Simulation summary

Task: estimate the ωB97X-D3(BJ) result for gaseous SbH2(OMe)⁻ (doublet, anion of: dihydrido(methoxo)antimony).
Answer: Sb Hirshfeld charge -0.26 e, Hirshfeld net atomic charge of each hydrogen atom bonded only to the central antimony atom -0.10 e, Hirshfeld charge on the methoxy ligand -0.54 e, Hirshfeld Nα − Nβ for the Sb atom 0.78, unpaired spin population on each terminal H of the central Sb from Hirshfeld analysis 0.03 and methoxido ligand spin population from Hirshfeld analysis 0.16

Q: What does HSE06 ΔSCF on r²SCAN+rVV10 geometries give for a surface Hf atom (bonded to 6 O, and to I of the adsorbate; 1.6 Å below the adsorbate-free surface's top heavy atom) beside intact adsorbed EtI on monoclinic HfO₂(-111) hydroxylated to 2.3 bridged and 2.3 terminal OH groups/nm² (at a coverage of 0.76/nm²) (remark: its lab check passed, but had no case like this; less sure for a transition metal in a compound)?
A: The Hf 4f7/2 chemical shift referenced to the substrate's own Hf 4f7/2 line is 0.25 eV.

Q: What does r²SCAN with a full core hole give for an O atom (neighbours Zn at 1.91 Å (which has 4 O), Zn at 1.97 Å (4 O), In at 2.11 Å (6 O)) in underdense amorphous InGaZnO₄ of density 5.24 g/cm³ (pristine, quenched model 3, 1 eV broadening, energies calibrated against the measured ZnO peak) (remark: not checked against measurements; a learned potential made the glass)?
A: The O K-edge absorption intensity at the top of peak 1 of 2 (as a cross section) is 0.97 Mb and the peak absorption cross section at the oxygen K edge (2nd peak out of 2) is 0.83 Mb.

Q: What does a collision-limit estimate on ωB97M-V//PBE0-D3(BJ) give for the gas-phase reaction SnF3Cl → SnF2Cl + F (remark: not checked against measurements)?
A: The log10 of the upper limit to the high-pressure-limit rate constant (s⁻¹) at 200 °C is -31.6, the log10 of the upper limit to the high-pressure-limit rate constant (s⁻¹) at 300 °C is -23.0 and the log10 of the upper limit to the high-pressure-limit rate constant (s⁻¹) at 400 °C is -16.9.

Task: estimate the HISS result for an N dangling bond (backed by two Si) with added H near the interface of nitrided SiO2 on Si0.75Ge0.25(110) strained to Si (0.2 angstroms inside the Si₀.₇₅Ge₀.₂₅ from interface 2) (remark: one site in one model; shallow levels aren't counted; a lower structure may be missing).
Answer: stable charge state across the Si₀.₇₅Ge₀.₂₅ band gap 0.00 e

Q: What does DFT-PBEsol give for interstitial H in α-Al2O3 [R-3c] (charge -1)?
A: The on-site IFC of H (softest axis) is 5.9 eV/Å², the middle eigenvalue of the on-site force-constant matrix of H is 5.9 eV/Å² and the largest eigenvalue of the on-site force-constant matrix of H is 16.3 eV/Å².

Q: What does ωB97X-D3(BJ) give for the gas-phase reaction CH3CH2OH + cyclo[OSiH2OSiH2OSiH2OSiH2] → CH3CH2OSiH2OSiH2OSiH2OSiH2OH (second reactant: a molecular model of a siloxane ring of four Si; surface modeled: silica)?
A: The ΔS‡ (298 K, 1 bar, singlet path, vs. separated reactants) is -181.2 J/(mol K) and the ΔZPE‡ (singlet, relative to separated reactants) is -1.8 kJ mol⁻¹.

Q: What does LAK on r²SCAN geometries give for an O atom (bonded to 1 In, 2 Ga and 1 Zn; 2.56 Å from the defect) at interstitial H (charge +1; as a hydroxyl; nearest metals Ga at 2.3 Å, Ga at 2.3 Å, Zn at 2.4 Å, Zn at 2.5 Å and In at 2.6 Å) in a-In–Ga–Zn–O with cation ratio In:Ga:Zn = 2:2:1 (remark: such values missed their lab check; a learned potential made the glass; includes a lasting rearrangement of the glass; the sign means little, as η is near 1)?
A: The ¹⁷O C_Q is 3.81 MHz.

Task: estimate the HSE06 on r²SCAN geometries result for an O atom (neighbours Ga at 2.03 Å (which has 5 O), In at 2.03 Å (4 O), In at 2.14 Å (5 O), In at 2.39 Å (7 O); 2.75 Å from the defect) at an O vacancy (charge +2; the missing O was bonded to 3 In and 1 Zn; nearest metals In at 2.4 Å, Zn at 2.5 Å, In at 2.6 Å, In at 2.6 Å and In at 3.4 Å) in amorphous In-Ga-Zn oxide (In:Ga:Zn = 2:1:1) (remark: such values missed their lab check; a learned potential made the glass).
Answer: ¹⁷O C_Q 3.70 MHz and EFG asymmetry parameter η 0.29

Q: What does B2GP-PLYP-D3(BJ)//ωB97X-D3(BJ) give for the formation of the ZnCl⁺/H⁻ ion pair in electron collisions with free ZnHCl molecules (remark: not checked against measurements)?
A: The thermochemical onset at 0 K is 11.70 eV.

Q: What does RPBE//rev-vdW-DF2 give for the reaction CH2C(CH)CH2* → CH2C(C)CH2* + H* on N-terminated ε-TaN(10-11)?
A: The energy barrier for the surface reaction from the adsorbed initial state is 0.78 eV.

Q: What does rev-vdW-DF2//r²SCAN+rVV10 give for the reaction Zr(NMe2)4 → C8H23N4Zr* + H* (by C-H scission; Zr(NMe2)4 = tetrakis(dimethylamido)zirconium) on bare Mo(110) surface (in-plane cell area 1.12 nm²) (remark: r2SCAN+rVV10 missed its lab check on barriers; crowded by its periodic images)?
A: The reaction barrier from the adsorbed state is 0.42 eV and the TS energy relative to separated reactants is -2.98 eV.

Q: What does DFT-PBEsol give for W self-diffusion along the Σ7 (321)[-111] symmetric tilt grain boundary in bcc W (remark: the same calculation in r2SCAN missed its lab check)?
A: The E_f(V_W) is 2.16 eV and the E^f_SIA (W) is 2.24 eV.

Q: What does DFT (LDA) give for rutile TiO₂ with 2 Al_Ti and 1 V_O per 16-f.u. cell ((110) film, biaxial strain ε = +1%, minimum-energy configuration among those sampled, Cm space group, ideal rutile coordinates with a ≤ b) (remark: the same calculation in PBEsol on the r2SCAN+rVV10 structure missed its lab check; the rutile cell can't hold a distortion that may lower it; for one orientation of the dopants)?
A: The optical relative permittivity parallel to a is 6.27, the ε∞ along b is 6.27 and the optical-frequency dielectric constant for E ∥ c is 7.63.

Task: estimate the DFT-r2SCAN result for oxygen diffusion along the coincidence-site-lattice interface between copper (111) and titanium-terminated TiN(111) (coincidence-site match of 4:3 surface cells, θ = 30°, TiN strain -2.4%, -2.4%) (remark: this method missed its lab check; an idealized interface).
Answer: activation energy Q for diffusion parallel to [-101], incl. any defect formation 0.80 eV, activation energy Q for diffusion parallel to [1-21], incl. any defect formation 0.80 eV, minimum activation energy over directions, referenced to bulk diffusion 0.20 eV and ΔQ + E_seg for the direction of lowest activation energy, with ΔQ = Qgb − Q_bulk -2.86 eV

Task: estimate the DFT-HSE06 result for La,Sc-codoped polar orthorhombic (Pca2_1) Hf₀.₅Zr₀.₅O₂ with La on 3.12% and Sc on 3.12% of the cation sites and compensating vacancies on 1.56% of the O sites (cell and ions relaxed to zero stress, single Hf₁₅Zr₁₅LaScO₆₃ SQS cell, single-domain state, 1 along the long axis, 3 along P measured from the fluorite phase) (remark: not checked against measurements).
Answer: C11 350 GPa, C22 387 GPa, C33 388 GPa, C23 124 GPa, C13 102 GPa and C12 133 GPa

Task: estimate the DFT-r2SCAN result for a nitrogen-on-oxygen substitution in HfZrO₄ [P-1] (ordered alloy, host site 2i (neighbors: 1 × Hf, 2 × Zr, 1 × O, ⟨d⟩ = 2.20 Å)).
Answer: N–Hf nearest-neighbour bond length for charge 0 2.11 Å and displacement of N from the lattice site in charge state 0 0.04 Å

Q: What does r²SCAN+rVV10 give for the reaction Si-H + NH3 → Si-NH2 + H2 of one molecule with one Si-H bond in hydrogenated amorphous silicon carbonitride (SiCN:H) with 21% H (modelled as Si46N32C26H28) (at one 1.47 Å bond picked as typical, with the attacked Si bonded to 1 H, 2 N and 1 C, and the leaving H to 1 Si, at the transition state) (remark: the glass is a bond-switching model; other bonds change too; the highest of 2 saddles)?
A: The Bader effective charge of the Si being attacked is 2.87 e, the Bader charge on the leaving H atom is -0.68 e, the QTAIM charge of the molecule's N atom is -1.52 e and the AIM charge on the hydrogen atom being transferred is 0.47 e.

Q: What does ωB97M-V/SMD//B3LYP-D4 give for the fourth transition state in the aqueous cleavage of the Si-O bond of SiF3-OSiF3 (a cluster model of SiO2) by HF2⁻ (3 further explicit waters, etchant at 1 mol/L, associative path; at this point: Si-F forms and H transfer)?
A: The Wiberg bond index of the Si–O bond to the leaving group is 0.60, the IAO net charge q(Si) of the central atom is 2.05 e, the IAO atomic charge on the departing O atom is -1.02 e and the Wiberg bond order (WBO) of the forming silicon–fluorine bond is 0.07.

Q: What does DFT-r2SCAN give for the +2 charge state of a peroxide created by self-trapping of holes in a-In-Zn-O (In-to-Zn ratio of 2 to 1) (on atoms within a few Å of an O site at the top of the valence band, originally bonded to Zn at 1.91 Å, Zn at 2.13 Å, In at 2.14 Å, In at 2.18 Å, Fermi level at the conduction band minimum, against the perfect film) (remark: a learned potential made the glass; not checked against measurements, and a related check on crystals missed; one site in one model; includes a lasting rearrangement of the glass)?
A: The defect formation energy, q = +2 is 1.64 eV.

Q: What does PBE0-D3(BJ)//ωB97X-D3(BJ) give for the gas-phase dissociative ionization e⁻ + GeMe3(CH2Ph) → GeMe3⁺ + CH2Ph + 2 e⁻ (remark: not checked against measurements)?
A: The thermochemical onset at 0 K is 9.13 eV.

Task: estimate the r²SCAN-D4/SMD//B3LYP-D4 result for the aqueous cleavage of the Ge-H bond of Ge(GeH3)2(OH)-H (a cluster model of germanium) by HF2⁻ (3 further explicit waters, etchant at 1 mol/L, associative path) (remark: this method missed its lab check; no saddle was found, so a constrained structure stands in for it).
Answer: Gibbs free energy of the first transition state (Ge-F bond formation) relative to the separated reactants at 25 °C 58.3 kJ mol⁻¹

Task: estimate the r²SCAN-D4//ωB97X-D3(BJ) result for the gas-phase dissociative ionization e⁻ + MoCl5(NHMe) → MoCl4(NHMe) + Cl⁺ + 2 e⁻ (remark: not checked against measurements).
Answer: thermochemical onset at 0 K 14.66 eV

Q: What does RPBE on rescaled r²SCAN geometries give for a free-standing 2.98 nm thick (100) film of Ta [Im-3m] (18 atomic layers, 300 K, current along [011]) (remark: not checked against measurements)?
A: The conductance per unit width in the ballistic limit (Fermi energy shifted by -0.2 eV) is 57.7 G₀/nm, the conductance per unit width in the ballistic limit (Fermi energy shifted by -0.1 eV) is 53.7 G₀/nm, the conductance per unit width in the ballistic limit (Fermi energy shifted by +0.1 eV) is 45.0 G₀/nm and the conductance per unit width in the ballistic limit (Fermi energy shifted by +0.2 eV) is 41.7 G₀/nm.